With DD-PBE0, we obtain for rhombohedral lanthanum aluminate a calculated bandgap of 5.88 eV. Experiment gives it a band gap of 5.6 eV (perovskite).
With HSE06, we obtain for LuAu2 [P6/mmm] a calculated bandgap of 0.00 eV.
Calculations on orthorhombic PdMoNb$_6$ [Cmmm, orthorhombic] with rVV10 yield a calculated bandgap of 0.00 eV.
With LDA, we obtain for triclinic C$_{16}$H$_{11}$ClO [P1, triclinic] a calculated bandgap of 2.20 eV.
With HSE06, we obtain for tetragonal CrAgLiO$_4$ [I$\bar{4}$, tetragonal] a calculated bandgap of 2.79 eV.
With PBE0, we obtain for CuAlS2 [R3m] a calculated bandgap of 1.56 eV. When CuAlS2 (chalcopyrite, I-42d) is measured, the band gap is 3.5 eV (298 K).
With AM05+SOC, we obtain for rhombohedral TiLa$_2$MgO$_6$ [R$\bar{3}$, rhombohedral] a calculated bandgap of 3.20 eV.
With PBEsol, we obtain for tetragonal Al$_6$ScY [P4/mmm, tetragonal] (on the lattice of YScGa6) a calculated bandgap of 0.00 eV.
With HSE06, we obtain for trigonal InB$_5$AsSb$_5$ [P3m1, trigonal] (remark: doubtful) a calculated bandgap of 0.23 eV.
Calculations on orthorhombic Hg$_2$Cd$_3$S$_5$ [Imm2, orthorhombic] (-0.75% biaxial strain in the (001) plane) with r2SCAN yield a calculated bandgap of 0.68 eV.
Calculations on Pd6AuLi [P4/mmm] with HISS+SOC yield a calculated bandgap of 0.00 eV.
With HSE03, we obtain for rhombohedral In$_2$S$_2$Se [R$\bar{3}$m, rhombohedral] (on the lattice of Sb2S2Se) a calculated bandgap of 1.17 eV.
With HSE06, we obtain for Ti3CrSe8 [P-3m1] a calculated bandgap of 0.00 eV.
Calculations on AlTa$_2$C MAX phase (at 15 GPa) with HSE06 yield a calculated bandgap of 0.00 eV. Experiment gives AlTa2C (211 MAX phase, P63/mmc) at ambient pressure a band gap of 0 eV (a metal, no gap).
With HSE06, we obtain for orthorhombic Zn$_2$Be$_2$STe$_3$ [Pmm2, orthorhombic] (at 1 GPa) a calculated bandgap of 2.36 eV.
With LDA, we obtain for tetragonal SnAl$_2$BaO$_6$ [P4/mmm, tetragonal] (at 12 GPa) a calculated bandgap of 0.00 eV.
Calculations on C14 TiCr2 [P63/mmc] with PBEsol+DMFT yield a calculated bandgap of 0.00 eV.
Calculations on trigonal manganese selenide [P$\bar{3}$m1, trigonal] (-2% biaxial strain in the (0001) plane) with rev-vdW-DF2 yield a calculated bandgap of 0.27 eV. Experiment gives unstrained MnSe (NaCl type, Fm-3m) a band gap of 2.5 eV.
With RS-DDH, we obtain for 2H-WSe2 [P63/mmc] a calculated bandgap of 1.40 eV. As measured, WSe2 (P63/mmc) has a band gap of 1.21 eV (indirect, bulk).
Calculations on tetragonal HgCuAgGeS$_4$ [I$\bar{4}$, tetragonal] (-3% uniaxial strain along [100]) with sX-LDA yield a calculated bandgap of 1.11 eV.
Calculations on tetragonal MnV$_5$Si$_2$ [P$\bar{4}$m2, tetragonal] (+1.5% uniaxial strain along [001], other dimensions held) with AM05 yield a calculated bandgap of 0.00 eV.
With PBEsol, we obtain for tetragonal Zn$_3$Ir$_4$Si [I4/mmm, tetragonal] a calculated bandgap of 0.00 eV.
With LDA, we obtain for tetragonal Al$_3$InRh$_4$ [P4/mmm, tetragonal] (-2% biaxial strain in the (001) plane) a calculated bandgap of 0.00 eV.
With GLLB-SC, we obtain for orthorhombic strontium stannate [Imma, orthorhombic] (+3.6% uniaxial strain along [010]) a calculated bandgap of 3.76 eV. Measurements on unstrained SrSnO3 (Pnma) find a band gap of 4.0 eV (approximate value).
With WC, we obtain for antiperovskite SnBa$_3$O (+3% uniaxial strain along [001], other dimensions held) a calculated bandgap of 0.00 eV.
Calculations on monoclinic TiZrSr$_2$O$_6$ [C2/m, monoclinic] with DSH yield a calculated bandgap of 5.37 eV.
Calculations on SiGeO4 [I-4] with QSGW yield a calculated bandgap of 9.77 eV.
With HSE06, we obtain for tetragonal InAg$_4$Sc$_5$ [P4/mmm, tetragonal] (+2.25% biaxial strain in the (001) plane) a calculated bandgap of 0.00 eV.
Calculations on tetragonal Al$_2$GaLuO$_6$ [P4/mmm, tetragonal] with HSE06 yield a calculated bandgap of 0.00 eV.
With HSE06, we obtain for trigonal Sn$_2$BO$_3$Br [P321, trigonal] a calculated bandgap of 3.35 eV.
With HSE06, we obtain for HfTiO4 [Pmmn] a calculated bandgap of 3.72 eV. When HfTiO4 (orthorhombic, Pbcn) is measured, the optical gap is 3.42 eV (film, annealed, indirect allowed transition, XPS Hf:Ti 0.38:0.62, optical absorption).
With r2SCAN, we obtain for 87R-silicon carbide [R3m, rhombohedral] (-1.5% uniaxial strain along [1-100]) a calculated bandgap of 2.15 eV. As measured, unstrained SiC (phase not stated) has a band gap of 2.3 eV (298 K, one of two polymorphs).